Computed values

cubic Y<sub>2</sub>O<sub>3</sub> (Ia-3), Ni replacing Y (Ni<sub>Y</sub>), Y sublattice position coordinated by 6 O atoms, mean separation 2.28 Å, total spin magnetization 1 μB (charge state -2), 0 μB (charge state -3), metastable state of the -3 defect; HSE06 (remark: it has rearranged away from the named sites; a lower electronic state was found; one charge would lose its carrier to a band; such energies were too low in their lab check); vertical excitation energy from the defect level to the CBM, initial charge state -3 1.39 eV
reaction [Rh(H<sub>2</sub>O)<sub>6</sub>]³⁺ + C<sub>2</sub>H<sub>4</sub>NO<sub>2</sub>⁻ ⇌ [Rh(C<sub>2</sub>H<sub>4</sub>NO<sub>2</sub>)(H<sub>2</sub>O)<sub>4</sub>]²⁺ + 2 H<sub>2</sub>O in aqueous solution, ligand, in any protonation state: glycinate; DLPNO-CCSD(T)/CBS//B3LYP-D4 plus ωB97M-V/SMD solvation with no outer waters (remark: the same calculation in ωB97M-V/SMD missed its lab check; the method's mean absolute error on like measurements is 9.5 log units); binding constant expressed as log10 K at 25 °C 35.9
2H-AlN, Si replacing N (Si<sub>N</sub>), defects with charge +1 and 2 unpaired electrons, no phonon scattering by free carriers, mean over crystal directions; PBEsol (partly with r2SCAN force constants) + T-matrix and Boltzmann transport (remark: the same calculation in r2SCAN missed its lab check on dopants that give free carriers; the defect's scattering is probably a little low; leaves out scattering by the defect's spin or reorientation; rough, as it's largely extrapolated to long waves; from a small supercell, whose images affect the defect strongly; sensitive to a small gap between the defect's levels); 300 K lattice thermal conductivity at a defect density of 1E21 cm-3 16.5 W/m·K
fluorinated (001) surface of monoclinic HfO<sub>2</sub> with a bridging F coverage of 7.6 nm⁻², N atom (in H6NSi2; bonded to 2 Si, and to Hf of the surface) of reacted trisilylamine (split into H6NSi2 (on Hf) and SiH3 (on O)), coverage = 0.95/nm2; r2SCAN on r2SCAN+rVV10 geometries (remark: one of several forms of this termination; the surface is metastable, as it has a lower form; other products may be lower); Q<sub>Bader</sub> of N (ground state) -2.11 e; QTAIM charge of N in the presence of the core hole, including the hole's charge -1.62 e; increase in the adsorbate's Bader electron population with the core hole (an overestimate of the charge transfer) 0.26
IrO<sub>2</sub> (P4<sub>2</sub>/mnm), P bound to the O vacancy, P with 3 Ir and 1 O neighbors; r2SCAN; q<sub>Bader</sub>(P) 0.77 e; QTAIM atomic basin volume of P 12.3 Å3
(101)-oriented alpha-cristobalite SiO<sub>2</sub> with 4.9 Q3 Si-OH surface sites per nm², band of the O-H stretch of OH bonded to Si (one mode per cell) at the reacting site after the step O-HfCl3* + HCOOH → O-HfCl2(O2CH)* + HCl (earlier: HfCl4 binds at O-H and loses Cl as HCl), lateral cell size 1.6 nm²; PBEsol (remark: not checked against measurements; another conformer than in r2SCAN+rVV10; the product may have lower forms); per-cell infrared absorption intensity for light polarized normal to the surface 1.6 km/mol
Pt<sub>2</sub>Si (I4/mmm), freestanding 0.46-nm-diameter nanowire oriented along the [110] direction, 6 atoms per unit cell, composition Pt<sub>4</sub>Si<sub>2</sub>, T = 300 K, transport along the wire axis; RPBE on rescaled r2SCAN geometries (remark: not checked against measurements; partly reconstructed from the ideal cut); ballistic conductance at E − E<sub>F</sub> = -0.2 eV 1.20 G₀; ballistic conductance at E − E<sub>F</sub> = -0.1 eV 1.92 G₀; ballistic conductance at E − E<sub>F</sub> = +0.1 eV 2.53 G₀; ballistic conductance at E − E<sub>F</sub> = +0.2 eV 3.00 G₀
an adlayer of chd on Rh(100), 1.82 nm² cell, chd: 1,3-cyclohexadiene; RPBE//rev-vdW-DF2 (remark: not checked against measurements; a forced packing, past saturation); average chemisorption or physisorption energy per adsorbate at 3.3 per nm², negative if bound 0.09 eV
HfZrO4 (Pc), Al on Zr's site next to Y on Hf's site, polar orthorhombic phase, Hf and Zr in alternate (001) planes, charge -1, spin 1/2, about C1 symmetry; r2SCAN on HSE06 geometries (remark: this charge is never the stable one); integrated spin density summed over all Al sites -0.01 electrons; integrated spin density summed over all Hf sites -0.01 electrons; integrated spin density summed over all O sites 1.03 electrons; integrated spin density summed over all Y sites 0.00 electrons; integrated spin density summed over all Zr sites -0.01 electrons
reaction CH<sub>3</sub>* + O* → CH<sub>2</sub>* + OH* on the Ir(100) surface; r2SCAN+rVV10//rev-vdW-DF2 (remark: not checked against measurements); ΔE<sub>rxn</sub> (species adsorbed separately) -0.47 eV
the reaction CH2C(CH)CH2* → CH2CCH* + CH2* on Hf/N-terminated HfN(100); harmonic transition-state theory on RPBE//rev-vdW-DF2; log10(k<sub>1</sub>/s⁻¹), forward step, T = 200 °C -4.4; log10(k<sub>1</sub>/s⁻¹), forward step, T = 300 °C -1.3; log10(k<sub>1</sub>/s⁻¹), forward step, T = 400 °C 0.9; log10 k<sub>b</sub> (s⁻¹ per site, unit coverages) at 300 °C 2.2
CoSi<sub>2</sub>(111) (Si/Co/Si trilayer termination) + 3.6 Cl/nm² (adsorbed on the bare surface), removal of one surface atom as SiCl4(g), lateral cell area of 1.10 nm²; rev-vdW-DF2//r2SCAN+rVV10 (remark: not checked against measurements; an upper bound); lowest-energy removal cost among the sites examined, any ligands taken off the surface 2.66 eV
rocksalt MgO, Li–Li defect pair (Li<sub>Mg</sub>–Li<sub>Mg</sub>), -1 charge state, S = 1/2, near-C2v symmetry; PBEsol on HSE06 geometries (remark: HSE06, which gave the structure, may spread the hole too far); integrated spin density summed over all Li sites 0.00 electrons; integrated spin density summed over all Mg sites -0.01 electrons; integrated spin density summed over all O sites 1.01 electrons
H/Ge(100)-(2×1) at 1 ML coverage (one H on each dimerized Ge), band of the rock of CH2 bonded to C and N (mixed with the rock of CH3 bonded to C; one mode per cell) at the reacting site after the step Ge-H* + Hf(NEtMe)4 → Ge-NEtMe* + HfH(NEtMe)3, lateral cell size 1.3 nm²; r2SCAN+rVV10 (remark: the product may have lower forms); relative weight of the specified vibration in the band 46 %
Si vacancy with 3 N in place of 3 C beside it near the interface of nitrided SiO2 on the polar faces of 4H-SiC, 3.2 Å inside 4H-SiC at interface 1 with nitrided SiO<sub>2</sub> (Si face, (0001)); HSE06 (remark: one site in one model; the defect moves or rebonds away from this site; its rebonding leaves an atom further out short of a bond; not checked against measurements); passivation reaction energy (negative if exothermic) exchanging atoms with N2 molecules and graphite (Fermi level at mid-gap of 4H-SiC) -8.76 eV
Ru2Al3 (I4/mmm), dissolved Nb, rich limits set by the pure elements or spontaneous vacancies, ignoring other compounds; RPBE on r2SCAN geometries (remark: the same calculation in r2SCAN missed its lab check; this route is in doubt); equilibrium activation energy for diffusion by the Ru vacancy mechanism, relative to its most stable site (Ru-rich limit) 7.72 eV; activation energy for Al-vacancy-mediated diffusion at equilibrium under Ru-rich conditions, referenced to the most stable site 2.79 eV; activation energy for Ru-vacancy-mediated diffusion at equilibrium under Al-rich conditions, referenced to the most stable site 3.39 eV; equilibrium activation energy for diffusion by the Al vacancy mechanism, relative to its most stable site (Al-rich limit) 4.07 eV